Simulation summary

With r2SCAN+rVV10, we obtain for Ag₂MgAlTe₄ [No. 82] an occupation n_4d per Ag atom of 9.9, an occupied Ag 4d band center relative to the Fermi level of -3.72 eV, an occupation n_3p per Al atom of 1.8, an occupation n_5s per Te atom of 1.8, an occupied Te 5s band center relative to the Fermi level of -10.82 eV and an occupation n_5p per Te atom of 4.7.
Calculations on CaCu₂GeSi [No. 107] with r²SCAN yield an occupation n_3p per Si atom of 3.5 and an occupied Si 3p band center relative to the Fermi level of -3.17 eV.
Calculations on Ba3Pu2O7 [C2/m] with r2SCAN+U yield an occupation n_2p per O atom of 4.9 and a mean energy of the filled oxygen 2p states measured from the valence band edge of -2.76 eV.
With r2SCAN+rVV10, we obtain for AcOAt [No. 129] an occupation n_6d per Ac atom of 1.2, a mean energy of the filled actinium 6d states measured from the valence band edge of -2.36 eV, an occupation n_5f per Ac atom of 0.4, a mean energy of the filled actinium 5f states measured from the valence band edge of -1.76 eV, an occupation n_2p per O atom of 4.6 and a mean energy of the filled oxygen 2p states measured from the valence band edge of -2.24 eV.
Calculations on La4CoPt [C2/c] with r²SCAN yield an occupation n_5d per Pt atom of 8.9 and an occupied Pt 5d band center relative to the Fermi level of -3.60 eV.
Calculations on TlAg₄F₇ [No. 2] with r²SCAN yield an occupation n_6s per Tl atom of 0.6, a mean energy of the filled thallium 6s states measured from the valence band edge of -6.88 eV, an occupation n_6p per Tl atom of 0.5, a mean energy of the filled thallium 6p states measured from the valence band edge of -4.75 eV, an occupation n_4d per Ag atom of 9.9 and a mean energy of the filled silver 4d states measured from the valence band edge of -1.49 eV.
Calculations on Rb6Ba4Cu12Se13 [Im-3] with r2SCAN+rVV10 yield an occupation n_4p per Se atom of 5.2 and a mean energy of the filled selenium 4p states measured from the valence band edge of -3.13 eV.
With r²SCAN, we obtain for Zr₅ZnGe₃ [No. 193] an occupation n_4d per Zr atom of 3.2, an occupied Zr 4d band center relative to the Fermi level of -1.79 eV, an occupation n_3d per Zn atom of 9.9, an occupied Zn 3d band center relative to the Fermi level of -7.52 eV, an occupation n_4s per Ge atom of 1.4 and an occupied Ge 4s band center relative to the Fermi level of -8.76 eV.
With r²SCAN, we obtain for Ba₅(AsO₄)₂(SO₄)S [No. 6] an occupation n_3p per S atom of 3.3, a mean energy of the filled sulfur 3p states measured from the valence band edge of -1.56 eV, an occupation n_2p per O atom of 5.0 and a mean energy of the filled oxygen 2p states measured from the valence band edge of -4.04 eV.
With r2SCAN+rVV10, we obtain for C₁₇H₁₅NO₅ [No. 2] an occupation n_2p per C atom of 2.7, a mean energy of the filled carbon 2p states measured from the valence band edge of -5.30 eV, an occupation n_1s per H atom of 0.7, a mean energy of the filled hydrogen 1s states measured from the valence band edge of -5.91 eV, an occupation n_2p per O atom of 4.3 and a mean energy of the filled oxygen 2p states measured from the valence band edge of -4.36 eV.
With r²SCAN, we obtain for LaSeF [P63/mmc] an occupation n_2p per F atom of 5.4 and a mean energy of the filled fluorine 2p states measured from the valence band edge of -5.19 eV.
With r2SCAN+U, we obtain for InVBr2F [P4/mmm] an occupation n_4p per Br atom of 5.4, a mean energy of the filled bromine 4p states measured from the valence band edge of -3.49 eV, an occupation n_2p per F atom of 5.7 and a mean energy of the filled fluorine 2p states measured from the valence band edge of -5.01 eV.